Computed values

We ran r²SCAN+SOC on Al3Au3SeS5 (Cm, #8) and found that its ΔH_mix relative to AuAlS2 (R-3m) and AuAlSe2 (R-3m) is 8.008 meV per atom.